Calculated properties

- bare Co(0001), Cl atom (in Cl4W; bonded to W, and to Co of the surface; one of 2 alike) of reacted WCl6 (split into Cl4W (on Co) and 2 × Cl (on Co)), coverage 1.19 per nm²: PBEsol ΔSCF on r2SCAN+rVV10 geometries (remark: not checked against measurements; other products may be lower) Cl 2p3/2 BE shift (after adding the work function of the surface without adsorbates, reference: Cl attached to W in WCl6 vapor) -1.94 eV
- C2H4 adsorbed on Hf/N-terminated HfN(100): rev-vdW-DF2 ΔE_ZPE upon adsorption -0.03 eV, net Bader charge of the adsorbate -1.09 e, work-function difference between the surface with and without the adsorbate, one adsorbate per 1.03 nm² 0.57 eV, largest harmonic frequency of the adsorbed species 2890 cm^-1
- amorphous In-Ga-Zn oxide (In:Ga:Zn = 3:1:1), In atom (bonded to 6 O; to 5 O without the defect; 3.29 Å from the defect) at an O vacancy holding one H (charge +1; as H on metal; the missing O was bonded to 2 In and 2 Zn; nearest metals Zn at 1.5 Å, In at 2.2 Å, In at 2.3 Å, Zn at 2.3 Å and Zn at 3.4 Å): LAK on r2SCAN geometries (remark: such values missed their lab check, which had only other elements; a learned potential made the glass) ¹¹⁵In quadrupole coupling C_Q (eQV_zz/h) 278 MHz
- amorphous In-Ga-Zn-O (In:Ga:Zn = 5:1:6), O vacancy with one H 2.4 Å away (charge 0; as H on metal; the missing O was bonded to 2 In and 2 Zn; the metals nearest to the vacant site are In at 1.8 Å, In at 2.0 Å, In at 2.5 Å, Zn at 2.5 Å and Zn at 2.8 Å): r²SCAN (remark: not checked against measurements; a learned potential made the glass; it may ionize in a larger cell; this form is never the stable one in HSE06) square root of the second central moment of the full EPR spectrum due to In, Ga and H hyperfine interactions 285.9 mT, residual In, Ga and H hyperfine-induced ESR width without the dominant nucleus (SD of the full spectrum about its centre) 82.0 mT, spin participation number divided by the number of atoms in the cell (N ≈ 160) 0.073
- amorphous gallium-zinc oxide (2:1 Ga:Zn), O atom (bonded to 1 Ga and 2 Zn; 3.21 Å from the defect) at an O vacancy with one H 3.5 Å away (charge -1; as H on metal; the missing O was bonded to 2 Ga and 1 Zn; the metals nearest to the vacant site are Ga at 1.3 Å, Ga at 1.8 Å, Zn at 2.1 Å, Ga at 3.2 Å and Ga at 3.5 Å): LAK on r2SCAN geometries (remark: such values missed their lab check; a learned potential made the glass; metals trap two of the electrons) nuclear quadrupole coupling constant C_Q of ¹⁷O 4.57 MHz
- SiO2 film on (1-100)-oriented 4H-SiC, O atom (bonded to 1 H at 0.96 Å and 1 Si at 1.64 Å with an angle of 114°; bonded to the added H; 1.7 Å into the amorphous SiO2 from the interface) at interstitial H (charge 0; spin moment 1 μB; 1.8 Å into the amorphous SiO2 from the interface) in a stack: PBEsol ΔSCF on HSE06 geometries (remark: atoms' shifts narrowly missed their lab check; one small model of the interface; its carriers may lie in a trap of the stack's own; the H stays a proton, with its electrons on the stack's own atoms) O 1s ΔBE (initial-state part, ref. mean BE inside a-SiO2 without the defect) 0.03 eV, final-state term in ΔEB(O 1s), taking the interior mean of the defect-free amorphous SiO2 as zero -0.53 eV
- polar tetragonal (P4mm) PbTiO3(001) slab between the (001) faces of two short-circuited gold electrodes, 17 cation planes thick, PbO-terminated, fcc Au electrodes strained to the film, abrupt single-domain model: TASK on r2SCAN+rVV10 geometries (remark: the same calculation in HSE06 missed its lab check; the electrode is strained by up to 5.7%) n-type SBH (polarization away from the interface) 1.89 eV, n-type Schottky barrier with polarisation pointing towards the interface 0.50 eV, hole Schottky barrier height with polarization pointing away from the interface 0.60 eV, hole barrier height for polarization directed toward the interface 1.99 eV
- isolated Pt adatom on strained Al(111) (in-plane εxx = εyy = −1.5%): r2SCAN+rVV10 (remark: not checked against measurements) adatom migration barrier for hopping in the most favorable direction 0.101 eV, activation energy for adatom exchange with a surface atom 0.572 eV
- gas-phase ligand exchange Sc(Me-amd)Cp2 + SiH3N(CH3)2 → Sc(N(CH3)2)Cp2 + SiH3N(C(CH3)(NCH3))(CH3), Me-amd: N,N'-dimethylacetamidinate: ωB97M-V//ωB97X-D3(BJ) Eckart tunnelling factor κ at 100 °C for the highest TS 1, Eckart tunnelling factor κ at 200 °C for the highest TS 1, Eckart tunnelling factor κ at 300 °C for the highest TS 1, Eckart tunnelling factor κ at 400 °C for the highest TS 1
- RuCl4 adsorbed on B-precovered Ru(0001) with 23.6 B atoms per nm², surface cell area 1.02 nm²: optB88-vdW//rev-vdW-DF2 (remark: the same calculation in rev-vdW-DF2 missed its lab check on clean surfaces; the surface itself rearranges; a bond is so stretched that an adsorbate may be little more than its pieces; an adsorbed state may be short-lived; the layer has a lower arrangement that the search missed; the search may have missed a lower arrangement of the layer) chemisorption or physisorption energy (negative if bound) -4.44 eV
- cubic ZnS, vacancy-Cl pair (v_{S}–Cl_{S}), charge-state-specific ground-state geometry: HSE06 (remark: not checked against measurements) change in defect formation energy at -1.5% volumetric strain under hydrostatic deformation, charge state +1, Fermi level at the VBM -53 meV, formation energy relative to the unstrained crystal at -2% biaxial strain in the (001) plane, most stable orientation, defect charge +1, Fermi energy at the valence band edge -56 meV, formation energy relative to the unstrained crystal at +2% biaxial strain in the (001) plane, most stable orientation, defect charge +1, Fermi energy at the valence band edge 73 meV, strain-induced shift in formation energy for the lowest-energy defect orientation, uniaxial stress along [110], -1% strain, q = +1, EF = E_VBM -15 meV, strain-induced shift in formation energy for the lowest-energy defect orientation, uniaxial stress along [110], +1% strain, q = +1, EF = E_VBM 7 meV
- aqueous ligand exchange [Fe(H2O)6]³⁺ + C7H4O3²⁻ → [Fe(C7H4O3)(H2O)4]⁺ + 2 H2O, ligand, in any protonation state: salicylate: ωB97M-V/SMD//B3LYP-D4 with 12 explicit outer waters (remark: this method missed its lab check; the method's mean absolute error on like measurements is 2.5 log units) decadic logarithm of the complexation constant at 25 °C 18.0, ΔG° of reaction at 25 °C -102.9 kJ mol⁻¹
- hydroxylated α-Al2O3(0001), with 15.3 bridging OH per nm², band of the symmetric C-H stretch of CH3 bonded to Si (3 modes per cell) at the reacting site before the step O-SiMe3* + TiCl4 → O-TiCl3* + SiMe3Cl (earlier: SiMe3(NMe2) binds at O-H and loses NMe2 as HNMe2), 1.4 nm² cell: GGA-PBEsol (remark: not checked against measurements; rough, from few k-points) infrared intensity per cell, sum of the two in-plane polarizations 25 km/mol
- amorphous InGaZnO4 of low density (5.53 g/cm³), O atom (of a hydroxyl; neighbours In at 2.18 Å (which has 6 O), In at 2.25 Å (6 O); H at 0.967 Å; 0.97 Å from the defect) at interstitial H (charge +1; as a hydroxyl; nearest metals In at 2.7 Å, In at 2.8 Å, In at 3.0 Å, Ga at 3.2 Å and Ga at 3.3 Å): LAK ΔSCF on r2SCAN geometries (remark: a learned potential made the glass; includes a lasting rearrangement of the glass; without the cell's charged background, about 0.2 eV higher per unit of positive charge) ΔBE(O 1s) relative to the O mean in the defect-free film 1.06 eV
- wurtzite ZnO, interstitial As, direction-averaged, q = +3, n_def = 1e20 cm⁻³, carrier-phonon scattering not included: r2SCAN + T-matrix and Boltzmann transport (remark: this method missed its lab check on dopants that give free carriers; the defect's scattering is probably a little low; its structure depends on the supercell's size) lattice thermal conductivity κL at 300 K for a boundary mean free path of 20 nm 6.94 W/(m·K), lattice thermal conductivity κL at 300 K for a boundary mean free path of 100 nm 10.6 W/(m·K), lattice thermal conductivity κL at 300 K for a boundary mean free path of 1000 nm 15.0 W/(m·K)
- O vacancy with one H inside, in amorphous InSiO (cation ratio In:Si = 5:1), avg. over sites: DD-PBE0 (remark: a learned potential made the glass; not checked against measurements; leaves out levels buried in the valence band, so may be too shallow; some of its traps are shallow in r2SCAN, and may ionise in a larger cell) Ed − EC (filled KS defect level), q = -1 -1.45 eV
- otherwise clean Si(111)-2×2 with adatoms, band of the bend of SiH bonded to four Si (mixed with the bend of GeH bonded to three Si; 2 modes per cell) at the reacting site before the step H* + H* → H2(g) (at an adatom and the nearest rest atom (Si-H and Ge-H)), cell area 1.5 nm²: r2SCAN+rVV10 intensity-weighted band centre (harmonic) 571 cm^-1, harmonic band position after H → D exchange 420 cm^-1
- amorphous In-Ga-Zn-O (In:Ga:Zn = 10:1:1), O atom (bonded to 4 In; 3.61 Å from the defect) at an O vacancy with one H 3.1 Å away (charge -1; as H on metal; the missing O was bonded to 4 In; the metals nearest to the vacant site are In at 1.7 Å, In at 1.9 Å, In at 2.2 Å, In at 3.1 Å and In at 3.7 Å): r²SCAN (remark: such values missed their lab check; a learned potential made the glass; it may ionize in a larger cell; metals trap two of the electrons, and in HSE06 such forms are almost never as stable as charge +1) nuclear quadrupole coupling constant C_Q of ¹⁷O -0.83 MHz, η (EFG) 0.78
- wurtzite Al0.67Sc0.33N(0001) film sandwiched between two Mo(110) electrodes under short-circuit boundary conditions, 8 cation planes thick, ordered alloy with zigzag chains of the rarer cation, bcc Mo strained to fit the film, single domain, with 1/3 F added for each outermost cation at its top interface: RPBE on r2SCAN+rVV10 geometries (remark: not checked against measurements; an interface reacted; such voltages were far off in lab checks, mostly with the wrong sign) built-in voltage Vbi (top minus bottom electron barrier, D = 0) 0.03 V
- near-interfacial V_O in an amorphous HfO2/SiO2 bilayer, both layers amorphous, 5.5 Å from interface 1 on the amorphous HfO2 side: HSE06 (remark: one site in one model; shallow levels aren't counted; a lower structure may be missing) stable charge state at the VBM of amorphous HfO2 2 e, q(EF = E_CBM), a-HfO2 0.00 e
- SiH3CH3* ⟶ SiH2CH3* + H* on a 6.3 nm⁻² Cl-precovered, Si-terminated PtSi(011) surface (b < a < c), surface cell area 1.58 nm²: optB88-vdW//rev-vdW-DF2 (remark: the same calculation in rev-vdW-DF2 missed its lab check on clean surfaces' barriers; the surface itself rearranges; it binds differently on the clean surface) transition-state energy relative to that on the clean surface, both referenced to the gas phase 0.26 eV
- amorphous In-Ga-Zn oxide (In:Ga:Zn = 2:1:3), O atom (bonded to 2 In and 1 Zn; 1.84 Å from the defect) at interstitial H (charge +1; as a hydroxyl; nearest metals Zn at 2.3 Å, Ga at 2.5 Å, Ga at 2.6 Å, In at 2.6 Å and In at 2.9 Å): r²SCAN (remark: not checked against measurements; a learned potential made the glass; without the cell's charged background, about 0.2 eV higher per unit of positive charge; with the core hole its sign may differ) initial-state contribution to the O 1s binding energy shift from the average over O atoms in the defect-free film -0.03 eV, initial-state contribution to the O 1s binding energy shift, referenced to the same atom with no defect present 0.31 eV
- nitrogen substituting for oxygen near the interface of amorphous Al2O3 on amorphous InGaZn4O7, 0.3 Å into the amorphous Al2O3 from interface 1, at a site bonded to 1 Al + 1 Ga + 2 Zn, Fermi level at the VBM of amorphous InGaZn4O7, against N2 molecules and O2 molecules: HSE06 (remark: one site in one model; includes a wider rearrangement of the stack; not converged with the cell's size; not checked against measurements) ΔHf (q = +4) 0.08 eV, ΔHf (q = +3) 1.61 eV, ΔHf (q = +2) 2.27 eV
- Hf0.5Zr0.5O2:(Zn,W) in the polar Pca2₁ phase, on 6.25% and 6.25% of cation sites respectively, no applied stress, random alloy modelled by one Hf14Zr14Zn2W2O64 SQS, single-domain, axis convention: 1 the longest axis, 3 parallel to P on the fluorite-referenced branch: r2SCAN+rVV10 (remark: not checked against measurements) C44 84 GPa, C55 83 GPa, C66 111 GPa
- thermal atomic layer deposition of iridium on the Ir(211) surface from Ir(EtCp)(chd) followed by HCOOH, doses: 10 Pa for 2 s then 100 Pa for 10 s, with 5 s purges, chd: 1,3-cyclohexadiene: a mean-field microkinetic model on RPBE//rev-vdW-DF2 (worse than guessing on published processes) (remark: this model missed its lab check; every site acts as a step edge in the model; the precursor already loosens a ligand as it lands; the model has no sink for the precursor's carbon, so any that stays limits growth; unlimited, CVD-like growth from an endless supply of gas, with solid C favoured; not yet steady) net per-cycle Ir growth at 300 °C 18 atoms/nm²
- the reaction CHCCH(O)CHCCH* → CHCCHCH(O)CC* + H* on Rh(100): optB88-vdW//rev-vdW-DF2 (remark: not checked against measurements) surface reaction energy ΔE, each adsorbate in its own cell 0.30 eV
- pyridine adsorbed on α-cristobalite SiO2(101) with 4.9 Cl per nm², associative (non-dissociative) adsorption at 0.61 nm⁻²: ωB97M-V//r2SCAN+rVV10 (remark: not checked against measurements) E_slab+ads − E_slab − E_ads,free -0.45 eV
- monoclinic HfO2 in No. 14, W-S pair (W_{Hf}–S_{O}), charge -1, spin 3/2, on the O site with 3 Hf at a mean 2.08 Å, about C1 symmetry, nucleus: Hf with 7 O at 1.99 to 2.28 Å, 3.84 Å from the atom with the most spin: PBEsol on HSE06 geometries spin-up minus spin-down electron count in the atom's Voronoi cell 0.043 electrons
- transition state of the gas-phase ligand exchange Ru(acac)2(CO)2 + SiH(CH3)3 → RuH(acac)(CO)2 + Si(CH3)3(OC(CH3)(CHC(CH3)(O))), singlet path; acac: acetylacetonate: ωB97X-D3(BJ) magnitude of the imaginary vibrational frequency 87 cm^-1, bond length d_Ru–Si of the additional bond between the two reacting species 3.07 Å, Mayer bond order of the additional Ru–Si bond between the two reactants 0.21, q_Hirshfeld (first reactant fragment) 0.06 e
- the aqueous cleavage of the Si-N bond of Si(NH2)3-NH2 (a cluster model of silicon nitride) by H3PO4, no further explicit waters, etchant at 1 mol/L, associative path: PBE0-D3(BJ)/SMD//B3LYP-D4 (remark: this method missed its lab check) relative Gibbs energy of the pre-reactive complex (25 °C, separated reactants as zero) -47.4 kJ mol⁻¹, G_rel of the Si–O bond-forming, H-transfer transition state TS1 (25 °C, zero at separated reactants) -19.2 kJ mol⁻¹, ΔGIM relative to the sum of the isolated reactants (adduct intermediate, T = 25 °C) -102.2 kJ mol⁻¹, Gibbs energy of the Si–N cleavage transition state (TS2) at 25 °C measured from the reactants at infinite separation -64.2 kJ mol⁻¹, relative free energy of the product complex (PC) at 25 °C, with the sum of the isolated reactants set to zero -118.2 kJ mol⁻¹
- thermal ALD of MoSi2 on Si-terminated hexagonal MoSi2(10-11) from Mo(N(CH3)2)4, then SiH3Cl, doses: 10 Pa for 2 s then 100 Pa for 10 s, with 5 s purges: a mean-field microkinetic model on r2SCAN+rVV10//rev-vdW-DF2 (worse than guessing on published processes) (remark: this model missed its lab check; growth from the precursor alone may be false; the model has no sink for the precursor's carbon, so any that stays limits growth; saturation is unsure, as dense layers rebuild the surface; unlimited, CVD-like growth from an endless supply of gas, off the film's composition, with solid Mo2C favoured) net per-cycle Mo growth at 200 °C 2000 atoms/nm², net per-cycle Si growth at 200 °C 0.067 atoms/nm²
- ligand-exchange pathway from Pt(CH2CHCH2)2 + GeH4 to PtH(CH2CHCH2) + GeH3CH2CHCH2 in the gas phase: ωB97M-V//ωB97X-D3(BJ) Eckart tunnelling factor κ at 100 °C for the highest TS 1, Eckart tunnelling factor κ at 200 °C for the highest TS 1, Eckart tunnelling factor κ at 300 °C for the highest TS 1, Eckart tunnelling factor κ at 400 °C for the highest TS 1